Li2GeO3(100) slab [Cmc21, orthorhombic], outermost layer Li, subsurface O, from the bulk band edges | HSE06 | ionization energy: 7.39 eV
ScWN3 [P21/m, monoclinic], Mg substituting for Sc | r2SCAN with HSE06 band edges (remark: further charges may be stable) | acceptor ionization energy (0/-): 0.36 eV | (0/-) level's depth below the conduction band minimum: 2.23 eV
Ge3TeSe2 [P3m1, trigonal], N substituting for Te, in the growth that favours it most | r2SCAN+rVV10 with HSE06 band edges | formation energy (EF = Eg/2): 1.59 eV
MgSnO3 [R3c], N on O's site | r2SCAN with HSE06 band edges | number of unpaired electrons (q = +3): 0.00 | number of unpaired electrons (q = +2): 1 | number of unpaired electrons (q = +1): 0.00 | number of unpaired electrons (q = 0): 1 | number of unpaired electrons (q = -1): 0.00